1. low-density a-InGaZnO4 (ρ = 5.24 g/cm³), In atom (neighbours O at 2.04, 2.13, 2.14, 2.18 and 2.30 Å; nearest metal Zn at 3.14 Å; 3.21 Å from the defect) at interstitial H (charge +1; as a hydroxyl; nearest metals Zn at 2.5 Å, Zn at 2.6 Å, Zn at 2.6 Å, In at 2.7 Å and In at 3.2 Å): r²SCAN ΔSCF (remark: not checked against measurements; a learned potential made the glass; includes a lasting rearrangement of the glass; without the cell's charged background, about 0.2 eV higher per unit of positive charge) ΔE_B(In 3d) with respect to the pristine-film In average -0.11 eV
2. In2O3 in the amorphous phase, In atom (neighbours O at 2.05, 2.13, 2.16, 2.17 and 2.37 Å; H at 1.93 Å; nearest metal In at 3.03 Å; 1.93 Å from the defect) at interstitial H (charge -1; as H on metal; nearest metals In at 1.9 Å, In at 2.0 Å, In at 2.9 Å, In at 3.0 Å and In at 3.2 Å): HSE06 ΔSCF on r²SCAN geometries (remark: not checked against measurements; a learned potential made the glass; usually not the lowest form at this charge; without the cell's charged background, about 0.2 eV higher per unit of positive charge) ΔE_B(In 3d) with respect to the pristine-film In average -0.54 eV
3. amorphous oxide with a metal composition of In:Ga:Zn = 5:1:3, In atom (with a share of the trapped electrons; neighbours O at 2.11, 2.16, 2.20 and 2.42 Å; nearest metal In at 2.92 Å; 1.77 Å from the defect) at an O vacancy (charge 0; the missing O was bonded to 3 In and 1 Zn; nearest metals In at 1.7 Å, In at 1.8 Å, In at 2.7 Å, Zn at 2.7 Å and In at 3.6 Å): LAK ΔSCF on r²SCAN geometries (remark: not checked against measurements; a learned potential made the glass) ΔE_B(In 3d) with respect to the pristine-film In average -0.19 eV
4. amorphous In-Ga-Zn oxide (In:Ga:Zn = 1:3:2), In atom (neighbours O at 2.08, 2.13, 2.13, 2.14 and 2.16 Å; nearest metal Ga at 2.97 Å), defect-free, quenched sample 7: r²SCAN ΔSCF (remark: not checked against measurements; a learned potential made the glass) ΔE_B(In 3d) with respect to the pristine-film In average 0.14 eV
5. amorphous SiO2 on an amorphous InGaZnO4 substrate, In atom (bonded to 4 O at 2.03 to 2.49 Å and 1 N at 2.09 Å; bonded to the added N; at the interface) at an O vacancy with added N (charge -1; 0.9 Å into the amorphous InGaZnO4 from the interface) in a stack: PBEsol ΔSCF on HSE06 geometries (remark: atoms' shifts narrowly missed their lab check; one small model of the interface) In 3d core-level shift with respect to the mean binding energy in the interior of a-InGaZnO4 without the defect -0.75 eV, initial-state term of the In 3d XPS chemical shift, measured from the mean peak position within the amorphous InGaZnO4 layer of the model without the defect -0.90 eV, screening contribution to the In 3d binding-energy shift with respect to the average inside the a-InGaZnO4 without the defect 0.15 eV
6. amorphous In-Ga-Zn oxide (In:Ga:Zn = 3:1:1), In atom (neighbours O at 2.07, 2.08, 2.12, 2.13 and 2.27 Å; nearest metal In at 3.21 Å), defect-free, quenched sample 2: LAK ΔSCF on r²SCAN geometries (remark: not checked against measurements; a learned potential made the glass) ΔE_B(In 3d) with respect to the pristine-film In average -0.15 eV
7. amorphous In-Ga-Zn oxide (In:Ga:Zn = 4:1:1), In atom (neighbours O at 2.09, 2.14, 2.23, 2.28 and 2.29 Å; H at 2.02 Å; nearest metal Zn at 3.14 Å; 2.02 Å from the defect) at an O vacancy holding one H (charge +1; as H on metal; the missing O was bonded to 3 In and 1 Ga; nearest metals In at 2.2 Å, In at 2.2 Å, In at 2.3 Å, Ga at 2.4 Å and In at 3.1 Å): r²SCAN ΔSCF (remark: not checked against measurements; a learned potential made the glass; without the cell's charged background, about 0.2 eV higher per unit of positive charge) ΔE_B(In 3d) with respect to the pristine-film In average 0.14 eV
8. amorphous Al2O3 on an amorphous InGaZn4O7 substrate, In atom (bonded to 6 O at 2.15 to 2.49 Å; 3.1 Å from the defect's centre; 0.7 Å into the amorphous InGaZn4O7 from the interface) at an O vacancy with added 2 F (charge 0; 0.9 Å into the amorphous Al2O3 from the interface) in a stack: HSE06 ΔSCF (remark: atoms' shifts narrowly missed their lab check; one small model of the interface) In 3d core-level shift relative to the same atom in the defect-free structure 0.24 eV
9. amorphous HfO2 on an amorphous InGaZnO4 substrate, In atom (bonded to 5 O at 2.08 to 2.18 Å; 2.6 Å from the defect's centre; 4.5 Å into the amorphous InGaZnO4 from the interface) at an O vacancy (charge 0; 5.2 Å into the amorphous InGaZnO4 from the interface) in a stack: HSE06 ΔSCF (remark: atoms' shifts narrowly missed their lab check; one small model of the interface) In 3d core-level shift relative to the same atom in the defect-free structure 0.25 eV
10. amorphous oxide with a metal composition of In:Ga:Zn = 3:1:2, In atom (neighbours O at 2.04, 2.10, 2.12 and 2.23 Å; H at 1.77 Å; nearest metal Zn at 2.99 Å; 1.77 Å from the defect) at an O vacancy holding one H (charge +1; as H on metal; the missing O was bonded to 4 In; nearest metals In at 2.0 Å, In at 2.3 Å, In at 2.4 Å, In at 2.4 Å and In at 3.4 Å): LAK ΔSCF on r²SCAN geometries (remark: not checked against measurements; a learned potential made the glass; the structure isn't a minimum in HSE06; includes a lasting rearrangement of the glass; without the cell's charged background, about 0.2 eV higher per unit of positive charge) ΔE_B(In 3d) with respect to the pristine-film In average 0.11 eV
11. amorphous In-Ga-Zn oxide (In:Ga:Zn = 2:1:1), In atom (with a share of the trapped electrons; neighbours O at 2.09, 2.17, 2.18, 2.21 and 2.42 Å; nearest metal Ga at 2.80 Å; 2.01 Å from the defect) at an O vacancy (charge 0; the missing O was bonded to 2 In, 1 Ga and 1 Zn; nearest metals Ga at 1.7 Å, In at 2.0 Å, In at 2.2 Å, Zn at 2.2 Å and Zn at 3.1 Å): r²SCAN ΔSCF (remark: not checked against measurements; a learned potential made the glass; it may ionize in a larger cell) ΔE_B(In 3d) with respect to the pristine-film In average -0.60 eV
12. amorphous In-Ga-Zn oxide (In:Ga:Zn = 5:1:6), In atom (with a share of the trapped electrons; neighbours O at 2.14, 2.17 and 2.18 Å; nearest metal In at 3.07 Å; 1.49 Å from the defect) at an O vacancy (charge 0; the missing O was bonded to 4 In; nearest metals In at 1.5 Å, In at 2.1 Å, In at 2.2 Å, In at 2.6 Å and Zn at 3.7 Å): LAK ΔSCF on r²SCAN geometries (remark: not checked against measurements; a learned potential made the glass) ΔE_B(In 3d) with respect to the pristine-film In average -0.33 eV
13. amorphous In-Ga-Zn oxide (In:Ga:Zn = 2:2:1), In atom (neighbours O at 2.07, 2.08, 2.11, 2.22, 2.34 and 2.62 Å; nearest metal In at 3.24 Å), defect-free, quenched sample 4: LAK ΔSCF on r²SCAN geometries (remark: not checked against measurements; a learned potential made the glass) ΔE_B(In 3d) with respect to the pristine-film In average 0.15 eV
14. amorphous oxide with a metal composition of In:Ga:Zn = 1:2:1, In atom (neighbours O at 2.09, 2.13, 2.14, 2.16, 2.20 and 2.24 Å; nearest metal In at 3.09 Å), quenched, defect-free, sample ID 1: HSE06 ΔSCF on r²SCAN geometries (remark: not checked against measurements; a learned potential made the glass) ΔE_B(In 3d) with respect to the pristine-film In average -0.58 eV
15. amorphous oxide with a metal composition of In:Ga:Zn = 3:2:1, In atom (with a share of the trapped electrons; neighbours O at 2.22, 2.24, 2.26, 2.27, 2.30 and 2.58 Å; nearest metal In at 2.89 Å; 4.71 Å from the defect) at interstitial H (charge -1; as a hydroxyl; nearest metals Zn at 2.3 Å, In at 2.5 Å, Ga at 2.6 Å, In at 2.8 Å and In at 3.4 Å): r²SCAN ΔSCF (remark: not checked against measurements; a learned potential made the glass; it may ionize in a larger cell; metals trap two of the electrons, and in HSE06 such forms are almost never as stable as charge +1; without the cell's charged background, about 0.2 eV higher per unit of positive charge) ΔE_B(In 3d) with respect to the pristine-film In average -0.17 eV
16. amorphous oxide with a metal composition of In:Ga:Zn = 10:1:1, In atom (neighbours O at 2.08, 2.12, 2.15, 2.18 and 2.33 Å; nearest metal Zn at 3.05 Å), quenched, defect-free, sample ID 1: LAK ΔSCF on r²SCAN geometries (remark: not checked against measurements; a learned potential made the glass) ΔE_B(In 3d) with respect to the pristine-film In average 0.32 eV
17. amorphous In-Ga-Zn oxide (In:Ga:Zn = 1:1:2), In atom (with a share of the trapped electrons; neighbours O at 2.07, 2.10 and 2.30 Å; nearest metal In at 2.78 Å; 3.05 Å from the defect) at an O vacancy holding one H (charge -1; as H on metal; the missing O was bonded to 3 In and 1 Zn; nearest metals Zn at 1.9 Å, In at 2.2 Å, In at 2.6 Å, In at 3.1 Å and Zn at 3.7 Å): LAK ΔSCF on r²SCAN geometries (remark: not checked against measurements; a learned potential made the glass; metals trap two of the electrons, and in HSE06 such forms are almost never as stable as charge +1; includes a lasting rearrangement of the glass; without the cell's charged background, about 0.2 eV higher per unit of positive charge) ΔE_B(In 3d) with respect to the pristine-film In average -0.08 eV
18. amorphous In-Zn mixed oxide with a molar In-to-Zn ratio of 2:1, metal with a share of the trapped electrons at an O vacancy holding one H (charge -1; with two electrons trapped on metals): r²SCAN ΔSCF (remark: not checked against measurements; a learned potential made the glass; without the cell's charged background, about 0.2 eV higher per unit of positive charge; most sites may ionize in a larger cell; some sites aren't minima in HSE06; most sites include a lasting rearrangement of the glass; most sites are probably less stable than at charge +1) In 3d BE shift vs. the defect-free film's In mean (average of 4 In sites) -0.33 eV, ΔE_B(In 3d) relative to the In average in the defect-free film (minimum of 4 In sites) -0.43 eV, In 3d core-level shift (CLS) from the mean In 3d BE of the defect-free film, maximum across the 4 sites that are In -0.20 eV
19. amorphous oxide with a metal composition of In:Ga:Zn = 1:1:4, In atom (neighbours O at 2.01, 2.08, 2.10 and 2.24 Å; nearest metal Zn at 3.12 Å; 2.66 Å from the defect) at an O vacancy (charge +2; the missing O was bonded to 1 In, 1 Ga and 2 Zn; nearest metals Ga at 2.0 Å, Zn at 2.1 Å, Zn at 2.6 Å, In at 2.7 Å and Zn at 3.2 Å): r²SCAN ΔSCF (remark: not checked against measurements; a learned potential made the glass; includes a lasting rearrangement of the glass; without the cell's charged background, about 0.2 eV higher per unit of positive charge) ΔE_B(In 3d) with respect to the pristine-film In average 0.39 eV
20. amorphous HfO2 on an amorphous In2O3 substrate, In atom (bonded to 6 O at 2.11 to 2.26 Å; 0.3 Å into the amorphous HfO2 from the interface) in a stack: PBEsol ΔSCF on HSE06 geometries (remark: atoms' shifts narrowly missed their lab check; one small model of the interface; includes this model's interface dipole) ΔBE(In 3d) vs. the amorphous In2O3 interior mean 0.16 eV, initial-state contribution to the In 3d core-level shift relative to the mean line inside the amorphous In2O3 0.14 eV, final-state term of ΔE_B(In 3d) relative to the mean line inside the a-In2O3 0.02 eV
21. amorphous oxide with a metal composition of In:Ga:Zn = 2:1:3, In atom (with a share of the trapped electrons; neighbours O at 2.09, 2.14, 2.26 and 2.62 Å; nearest metal Ga at 2.63 Å; 2.09 Å from the defect) at an O vacancy holding one H (charge -1; as H on metal; the missing O was bonded to 2 In, 1 Ga and 1 Zn; nearest metals In at 2.1 Å, Zn at 2.1 Å, Ga at 2.1 Å, In at 2.2 Å and Zn at 3.3 Å): LAK ΔSCF on r²SCAN geometries (remark: not checked against measurements; a learned potential made the glass; metals trap two of the electrons, and in HSE06 such forms are almost never as stable as charge +1; includes a lasting rearrangement of the glass; without the cell's charged background, about 0.2 eV higher per unit of positive charge) ΔE_B(In 3d) with respect to the pristine-film In average 0.08 eV
22. amorphous In-Zn mixed oxide with a molar In-to-Zn ratio of 1:1, In atom (neighbours O at 2.10, 2.12, 2.13, 2.31 and 2.41 Å; H at 1.82 Å; nearest metal Zn at 3.11 Å; 1.82 Å from the defect) at interstitial H (charge -1; as H on metal; nearest metals In at 1.8 Å, In at 2.0 Å, In at 2.9 Å, In at 2.9 Å and In at 3.0 Å): HSE06 ΔSCF on r²SCAN geometries (remark: not checked against measurements; a learned potential made the glass; usually not the lowest form at this charge; without the cell's charged background, about 0.2 eV higher per unit of positive charge) ΔE_B(In 3d) with respect to the pristine-film In average -0.46 eV
23. amorphous oxide with a metal composition of In:Ga:Zn = 4:2:3, In atom (with a share of the trapped electrons; neighbours O at 2.11, 2.18, 2.21 and 2.38 Å; nearest metal Ga at 2.76 Å; 3.03 Å from the defect) at interstitial H (charge -1; as a hydroxyl; nearest metals Zn at 2.7 Å, Ga at 2.7 Å, Zn at 2.7 Å, In at 2.8 Å and In at 3.0 Å): LAK ΔSCF on r²SCAN geometries (remark: not checked against measurements; a learned potential made the glass; metals trap two of the electrons, and in HSE06 such forms are almost never as stable as charge +1; includes a lasting rearrangement of the glass; without the cell's charged background, about 0.2 eV higher per unit of positive charge) ΔE_B(In 3d) with respect to the pristine-film In average -0.13 eV
24. amorphous In-Zn mixed oxide with a molar In-to-Zn ratio of 5:1, In atom (with a share of the trapped electrons; neighbours O at 2.08, 2.20, 2.21 and 2.28 Å; nearest metal Zn at 2.98 Å; 2.12 Å from the defect) at an O vacancy (charge 0; the missing O was bonded to 4 In; nearest metals In at 2.0 Å, In at 2.1 Å, In at 2.3 Å, In at 2.4 Å and In at 3.5 Å): HSE06 ΔSCF on r²SCAN geometries (remark: not checked against measurements; a learned potential made the glass; it may ionize in a larger cell) ΔE_B(In 3d) with respect to the pristine-film In average -0.72 eV